Computed values

1. hexagonal MgZnAl (space group P-62m, hexagonal): MS2 (remark: doubtful: it includes the strain energy of another functional's geometry) ΔH_f 0.0 eV per atom
2. triclinic ordered In₀.₅Ga₀.₅As₀.₅P₀.₅ (space group P1, triclinic): MACE-MPA-0 (machine-learned potential) ΔH_f -0.2 eV per atom